Al3Sc (Pm-3m), Pd on Sc's site at the antiphase boundary on (111), with a shift of 1/2[1-10] by PBEsol on rescaled r²SCAN geometries (VASP) (remark: not checked against measurements; the reference site may not be converged; a lower structure may be missing) -> segregation energy at the site closest to the fault plane (negative = bound) -0.660 eV